First-principles data

When the gas-phase dissociative ionization e⁻ + GaMe2(NHMe) → GaMe(NHMe) + CH3⁺ + 2 e⁻ is calculated with r²SCAN-D4//ωB97X-D3(BJ) (remark: not checked against measurements), the thermodynamic threshold energy at 0 K is 13.17 eV. We ran B2GP-PLYP-D3(BJ)//ωB97X-D3(BJ) on the gas-phase dissociative ionization e⁻ + HfH2Cl → HfHCl⁺ + H + 2 e⁻ (remark: not checked against measurements) and found that its thermodynamic threshold energy at 0 K is 10.25 eV. We ran PBE0-D3(BJ)//ωB97X-D3(BJ) on the gas-phase dissociative electron attachment e⁻ + Co(CO)(NO)(N2) → Co(CO)(NO)⁻ + N2 (remark: not checked against measurements) and found that its thermodynamic threshold energy at 0 K is -0.88 eV. When the gas-phase ion-pair formation e⁻ + MoMe → Mo⁺ + CH3⁻ + e⁻ is calculated with r²SCAN-D4//ωB97X-D3(BJ) (remark: not checked against measurements), the thermodynamic threshold energy at 0 K is 9.55 eV.